- BiBr₆Sb, sheet: LDA IP 6.83 eV